With LDA, we obtain for Mg₃Sc₄Al (space group P4/mmm) a density of states within about 0.2 eV of the Fermi level of 1.025 states/eV per atom.